Computed values

ZrRuSi [P-62m], +4.5% uniaxial strain along [11-20]
functional: r²SCAN
density of states within about 0.2 eV of the Fermi level: 0.468 states/eV per atom
energy relative to the unstrained cell: 24.52 meV/atom
uniaxial stress, positive in tension: 10.79 GPa

Ni2SSe [P-4m2]
functional: GAM
remark: doubtful: it relaxed to a cell whose proportions differ from the given one's by over 8%
density of states within about 0.2 eV of the Fermi level: 0.450 states/eV per atom
mean Fermi velocity: 2.563 10⁵ m/s